Computed values

Formula; Symmetry; Case; Theory; Remark; Result
clean molybdenum (110) surface; -; ordered monolayer of the thiol C2H6S (R-SH → RS* + ½ H2, R = ethyl), 1-molecule cell, 4.77 molecules/nm²; rev-vdW-DF2; this kind of calculation missed its lab check; molecular layer thickness, taken as the vertical distance from the uncoated surface's top atom to the layer's top atom, H not counted 3.9 Å
amorphous HfO₂ with 6.7 OH/nm²; -; "reaction C3H7O* → C3H6 + O* + H* at a full inhibitor layer of isopropanol (bound by iPrOH + OH* → C3H7O* + H2O; 5.0 per nm²), in-plane cell area 1.19 nm²"; r²SCAN+rVV10; "this method missed its lab check on layers' densities and losses; a lower path may exist; one patch of a glass that a learned potential made"; activation barrier 1.91 eV
gas-phase reaction PH2Br → PH + HBr; -; -; ωB97M-V; "not checked against measurements; the products need a change of spin"; "one-step activation enthalpy at 298 K 289.8 kJ mol⁻¹; single-step barrier height in Gibbs free energy at 298 K and 1 bar 285 kJ mol⁻¹; single-step barrier height in Gibbs free energy at 500 K and 1 bar 281 kJ mol⁻¹; single-step barrier height in Gibbs free energy at 700 K and 1 bar 278 kJ mol⁻¹; ΔS‡ (298 K, 1 bar), one step 17 J/(mol K)"
a single O adatom on bare GaN(10-10); -; -; HSE06//r²SCAN+rVV10; the same calculation in r2SCAN+rVV10 missed its lab check on barriers; "adatom migration barrier for hopping in the most favourable direction 1.241 eV; surface migration energy by the hopping mechanism, second easiest direction 1.251 eV"
monoclinic zirconia; -; Rh incorporated on the Zr sublattice (Rh_{Zr}), total spin moment of 1 μB in the -2 charge state and 0 μB in the -3 charge state; r2SCAN; one charge is never the lowest (negative U); "ΔQ (-2/-3) 2.32 amu^½ Å; largest shift in atomic position between the relaxed -2 and -3 charge states 0.22 Å"
aqueous cleavage of the Si-C bond of Si(OH)3-CH2Cl (a cluster model of a low-k film, as made or after a plasma) by water; -; +3 explicit H2O, pure H2O, associative, not the lowest path found; ωB97M-V/SMD//B3LYP-D4; this method missed its lab check; Gibbs free energy barrier at 25 °C (largest rise from the reactants or any preceding minimum) 173.0 kJ mol⁻¹
scandium- and tantalum-doped TiO₂ anatase (1 Sc and 1 Ta in place of titanium in 8 formula units); -; energetically most favorable arrangement found, stress-free (P-42m), referred to the ideal anatase cell with a ≤ b; PBEsol on r²SCAN+rVV10 geometries; this method missed its lab check; "electronic contribution to the permittivity along a 6.33; b-axis optical permittivity 6.33; optical dielectric constant along the c axis 5.72"
H-passivated Si(100)-2×1 surface made up of H–Si–Si–H dimers; -; band of the bend of SiH bonded to three Si (2 modes per cell) at the reacting site after the step Si-H* + HfCp(NMe2)3 → Si-Hf(C5H5)(NMe2)2* + HNMe2, 1.2 nm² per periodic cell; r²SCAN+rVV10; the product may have lower forms; "minimum harmonic wavenumber among the band's modes 612 cm⁻¹; harmonic wavenumber of the highest mode in the band 641 cm⁻¹"
clean bixbyite Y₂O₃(111); -; reaction Y* + Hhfac(g) → Y(hfac)* + H* (on O) at a top Y atom (originally bonded to 5 O), 1.94 nm² slab cell; HSE06-D3(BJ)//r²SCAN+rVV10; "not checked against measurements; a state may be metastable"; reaction energy of the ligand uptake step -3.53 eV
one N atom replacing one O atom in amorphous In-Ga-Zn oxide (In:Ga:Zn atomic ratio 3:1:2); -; site: O, original coordination: 4 In (2.08, 2.16, 2.20, 2.28 Å); r2SCAN; "a learned potential made the glass; not checked against measurements, and a related check on crystals missed; one site in one model"; ε(+/−) − Ev 0.32 eV
ScAgSn; #189; r2SCAN-optimized geometry; r²SCAN+SOC; -; "ρ₀λ product along a (constant mean free path approximation) 94.6 ×10⁻¹⁶ Ω m²; resistivity–mean free path product for transport along c, constant-λ approximation 45.4 ×10⁻¹⁶ Ω m²; product of bulk resistivity and electron mean free path ρ0λ (constant λ, conductivity averaged over directions) 69.5 ×10⁻¹⁶ Ω m²"
an isolated pair of neutral Be and V atoms; -; lowest electronic state found, relative to the separate atoms; scalar-relativistic PBE0; not checked against measurements; "interaction energy ΔE_int at 0.07 Å 11605.8 eV; interaction energy ΔE_int at 0.1 Å 6849.6 eV; interaction energy ΔE_int at 0.125 Å 4820.6 eV; interaction energy ΔE_int at 0.15 Å 3567.7 eV; interaction energy ΔE_int at 0.2 Å 2126.5 eV; interaction energy ΔE_int at 0.25 Å 1344.9 eV"
amorphous SiO₂ with 4.1 OH groups/nm²; -; "O atom (in C3H9HfNO; bonded to H and Hf) of the adsorbed product of the step (O)2Hf(NEtMe)2* + H2O → (O)2Hf(NEtMe)(OH)* + HNEtMe (earlier: Hf(NEtMe)4 binds at O-H and loses NEtMe as HNEtMe, then the grafted group loses NEtMe as HNEtMe to another O-H), coverage 0.69 × 10¹⁴ cm⁻²"; PBEsol ΔSCF on r²SCAN+rVV10 geometries; "not checked against measurements; one small patch, and a learned potential made the glass; the surface is metastable, as it has a lower form; the product may have lower forms"; O 1s core-level shift with respect to O bound to 2 H atoms in gaseous H₂O -2.52 eV
vacant O site near the boundary between non-crystalline HfO₂ and non-crystalline InGa₃Zn₂O₈; -; 2.0 Å deep in a-HfO₂ from interface 2, bonded to 3 Hf, for EF at the valence band edge of a-InGa₃Zn₂O₈ and O₂ molecules as the reservoir; HISS; "one site in one model; a charge may be bound only by the small cell; not checked against measurements"; formation energy, charge state 0 6.74 eV
the Rh-rich antiphase boundary on (1 0 0) with displacement vector 1/2[1 -1 1] in CsCl-type RhAl; -; -; RPBE; not checked against measurements; antiphase boundary energy at the chemical potential of elemental Al 3.945 J/m²
sinoite (disilicon dinitride oxide); -; pair made of antisite O on the N sublattice and the Si vacancy (O_{N}–V_{Si}), charge state +1; r2SCAN; "such values missed their lab check; the frozen core may make Si's shifts 10 to 20% too large"; "Si 2p binding energy shift relative to defect-free bulk in the initial-state approximation (single atom 2.6 Å from the defect centre) 0.53 eV; Si 2p binding energy shift relative to defect-free bulk in the initial-state approximation (single atom 2.7 Å from the defect centre) 0.73 eV; Si 2p binding energy shift relative to defect-free bulk in the initial-state approximation (single atom 2.8 Å from the defect centre) 0.66 eV; initial-state Si 2p BE shift vs. pristine bulk (one atom at 3.1 Å from the defect center, lower-valued of 2 distinct environments there) 0.73 eV; initial-state Si 2p core-level binding energy shift relative to the pristine crystal for an atom 3.1 Å from the defect center (higher value of 2 inequivalent site types at that distance) 1.21 eV; Si 2p binding energy shift relative to defect-free bulk in the initial-state approximation (single atom 3.3 Å from the defect centre) 1.23 eV"
isolated neutral V–Tl atom pair; -; lowest state found, E(AB) − E(A) − E(B); scalar-relativistic r²SCAN; "not checked against measurements; r2SCAN's free V atom has a configuration that isn't the lowest in CCSD(T); lacks spin-orbit coupling, which matters here"; "interaction energy ΔE_int at 1 Å 180.8 eV; interaction energy ΔE_int at 1.1 Å 119.3 eV; interaction energy ΔE_int at 1.2 Å 80.02 eV; interaction energy ΔE_int at 1.3 Å 53.77 eV; interaction energy ΔE_int at 1.4 Å 36.10 eV; interaction energy ΔE_int at 1.5 Å 24.12 eV"
molybdenum adatom on a free-standing trigonal-prismatic (2H) WS₂ monolayer; -; -; HSE06; "the same atoms are lower as another defect; not checked against measurements"; binding energy of the free neutral atom to the sheet (positive if bound) 0.36 eV
uncovered (111) face of CoSi₂ with a terminal silicon–cobalt–silicon trilayer; -; "surface Co atom (bonded to 7 Si, and to S of the adsorbate; 0.2 Å below the adsorbate-free surface's top heavy atom) beside intact adsorbed SOCl2, coverage 0.91 × 10¹⁴ cm⁻²"; r²SCAN ΔSCF on r²SCAN+rVV10 geometries; "its lab check passed, but had no case like this; its calibration, in a metal, may not carry over; at best metastable, as a reacted form is lower"; EB(Co 2p3/2) (EF = 0, calibrated to one experimental line) 778.66 eV
hydrogenated a-SiCN containing 39 atom % H (Si₃₆N₂₂C₂₈H₅₄ supercell); -; one triplet O2 molecule; rev-vdW-DF2 on r²SCAN+rVV10 geometries; "not checked against measurements; the glass is a bond-switching model; the search can miss sites where the gas takes an electron or reacts"; "median Ea for permeation (highest transition state on the easiest route through the glass vs. the free gas, n = 5 cells) 0.30 eV; median percolation barrier for diffusion through 5 glass cells, each measured from its deepest site 0.48 eV"
β-silicon nitride; -; C in an interstitial position (Cᵢ), net spin moment: 1 μB for charge +3, 0 μB for charge +2, metastable defect configuration for charge +2; DD-r²SCAN; -; "ΔQ (+3/+2) 1.56 amu^½ Å; largest shift in atomic position between the relaxed +3 and +2 charge states 0.22 Å"
amorphous phase of In-Ga-Zn-O with 2:2:1 cation stoichiometry; -; "Ga atom (bonded to 5 O; to 4 O without the defect; 3.45 Å from the defect) at interstitial H (charge -1; as a hydroxyl; nearest metals Ga at 2.5 Å, In at 2.7 Å, Ga at 3.2 Å, In at 3.2 Å and Ga at 3.5 Å)"; LAK on r²SCAN geometries; "such values missed their lab check; a learned potential made the glass; it may ionize in a larger cell; metals trap two of the electrons, and in HSE06 such forms are almost never as stable as charge +1; includes a lasting rearrangement of the glass"; ⁷¹Ga C_Q -26.0 MHz
zinc-blende boron arsenide; -; P incorporated on the As sublattice (P_{As}), neutral defects, 1 × 10²⁰ cm⁻³, 300 K, RTA; HSE06 (partly with r²SCAN force constants) + T-matrix and Boltzmann transport; the same calculation in r2SCAN missed its lab check; "cut-off frequency below which phonon modes account for 50% of the lattice heat conduction 3.9 THz; Λph at 50% cumulative κph 400 nm"
the reaction cyclo[CCHCHCHCH]* → CHCHCHCHC* on Ir(211); -; -; rev-vdW-DF2; this method missed its lab check; energy barrier for the surface reaction from the adsorbed initial state 1.07 eV